Relaxed structures from a DFT study of these cases:
- Mg in place of one Zr atom 1.1 Å below the Si-terminated ZrSi2(021) surface; axes c < a < b
- Mg in place of one Zr atom 4.3 Å below the Si-terminated ZrSi2(021) surface; axes c < a < b
- Mg in place of one Zr atom 4.6 Å below the Si-terminated ZrSi2(021) surface; axes c < a < b

They can include metastable forms, forms that only their symmetry keeps from distorting, and reference structures, such as a clean host or a free molecule. Many lattices were held, and may come from another functional. Learned potentials proposed many of the starting structures, and made any amorphous part.

A slab (1 Mg, 32 Si and 15 Zr atoms), relaxed in rev-vdW-DF2 with the first 16 atoms held:
48
Lattice="8.4584 0 0 -1.6152 7.2137 0 0 0 25.7" pbc="T T F"
Si 7.926 1.775 5.5
Si 7.119 5.381 5.5
Si 4.59 1.028 5.852
Si 3.782 4.634 5.852
Zr 1.922 0.43 6.544
Zr 1.115 4.037 6.544
Zr 6.049 3.248 6.8
Zr 5.241 6.855 6.8
Si 3.381 2.651 7.493
Si 2.574 6.258 7.493
Si 0.045 1.904 7.844
Si -0.763 5.511 7.844
Si 6.331 1.417 8.789
Si 5.524 5.024 8.789
Si 2.995 0.67 9.141
Si 2.187 4.277 9.141
Zr 0.325 0.07 9.834
Zr -0.487 3.682 9.835
Zr 4.458 2.891 10.144
Zr 3.647 6.499 10.148
Si 1.789 2.296 10.795
Si 0.985 5.903 10.807
Si 6.902 1.546 11.135
Si 6.088 5.152 11.134
Si 4.75 1.06 12.128
Si 3.94 4.676 12.133
Si 1.403 0.308 12.442
Si 0.586 3.929 12.445
Zr 6.383 3.318 13.125
Zr 5.592 6.943 13.112
Zr 2.865 2.535 13.399
Zr 2.055 6.144 13.451
Si 0.223 1.952 14.12
Si -0.611 5.543 14.098
Si 5.348 1.189 14.475
Si 4.559 4.823 14.476
Si 2.383 4.254 15.444
Si 3.151 0.779 15.452
Si 7.417 3.557 15.782
Si 6.62 7.17 15.778
Zr 4.737 2.965 16.417
Zr 3.944 6.564 16.417
Zr 0.521 5.799 16.699
Mg 1.209 2.162 17.154
Si 7.107 1.581 17.296
Si 6.346 5.225 17.264
Si 3.487 0.774 17.768
Si 2.663 4.386 17.756

A slab (1 Mg, 32 Si and 15 Zr atoms), relaxed in rev-vdW-DF2 with the first 16 atoms held:
48
Lattice="8.4584 0 0 -1.6152 7.2137 0 0 0 25.7" pbc="T T F"
Si 7.926 1.775 5.5
Si 7.119 5.381 5.5
Si 4.59 1.028 5.852
Si 3.782 4.634 5.852
Zr 1.922 0.43 6.544
Zr 1.115 4.037 6.544
Zr 6.049 3.248 6.8
Zr 5.241 6.855 6.8
Si 3.381 2.651 7.493
Si 2.574 6.258 7.493
Si 0.045 1.904 7.844
Si -0.763 5.511 7.844
Si 6.331 1.417 8.789
Si 5.524 5.024 8.789
Si 2.995 0.67 9.141
Si 2.187 4.277 9.141
Zr 0.335 0.08 9.841
Zr -0.479 3.675 9.848
Zr 3.657 6.499 10.146
Zr 4.458 2.895 10.152
Si 1.796 2.3 10.801
Si 0.989 5.905 10.798
Si 6.885 1.533 11.132
Si 6.09 5.163 11.136
Si 4.747 1.074 12.147
Si 3.954 4.666 12.151
Si 1.389 0.291 12.446
Si 0.566 3.936 12.453
Zr 6.393 3.325 13.111
Zr 5.583 6.94 13.13
Mg 2.824 2.531 13.431
Zr 2.058 6.145 13.417
Si 0.188 1.936 14.104
Si -0.623 5.545 14.086
Si 5.379 1.211 14.504
Si 4.59 4.818 14.509
Si 3.218 0.723 15.423
Si 2.423 4.336 15.423
Si 7.424 3.569 15.808
Si 6.625 7.158 15.825
Zr 4.713 2.956 16.48
Zr 3.912 6.561 16.471
Zr 1.29 2.185 16.661
Zr 0.475 5.785 16.669
Si 7.136 1.6 17.301
Si 6.315 5.196 17.321
Si 3.443 0.748 17.76
Si 2.625 4.403 17.763

A slab (1 Mg, 32 Si and 15 Zr atoms), relaxed in rev-vdW-DF2 with the first 16 atoms held:
48
Lattice="8.4584 0 0 -1.6152 7.2137 0 0 0 25.7" pbc="T T F"
Si 7.926 1.775 5.5
Si 7.119 5.381 5.5
Si 4.59 1.028 5.852
Si 3.782 4.634 5.852
Zr 1.922 0.43 6.544
Zr 1.115 4.037 6.544
Zr 6.049 3.248 6.8
Zr 5.241 6.855 6.8
Si 3.381 2.651 7.493
Si 2.574 6.258 7.493
Si 0.045 1.904 7.844
Si -0.763 5.511 7.844
Si 6.331 1.417 8.789
Si 5.524 5.024 8.789
Si 2.995 0.67 9.141
Si 2.187 4.277 9.141
Zr 0.316 0.071 9.835
Zr -0.489 3.678 9.845
Zr 4.466 2.892 10.138
Zr 3.648 6.499 10.14
Si 1.8 2.295 10.79
Si 0.983 5.903 10.786
Si 6.887 1.551 11.139
Si 6.086 5.144 11.135
Si 4.768 1.073 12.148
Si 3.969 4.671 12.145
Si 0.577 3.922 12.449
Si 1.389 0.31 12.456
Zr 5.563 6.93 13.124
Mg 6.419 3.332 13.172
Zr 2.85 2.537 13.412
Zr 2.05 6.135 13.4
Si 0.209 1.916 14.078
Si -0.615 5.564 14.09
Si 5.363 1.203 14.505
Si 4.555 4.807 14.505
Si 3.186 0.707 15.393
Si 2.382 4.328 15.402
Si 6.579 7.156 15.827
Si 7.397 3.55 15.907
Zr 4.677 2.941 16.458
Zr 3.866 6.554 16.475
Zr 1.254 2.177 16.651
Zr 0.436 5.769 16.664
Si 7.096 1.564 17.344
Si 6.266 5.211 17.338
Si 3.393 0.756 17.73
Si 2.591 4.368 17.74
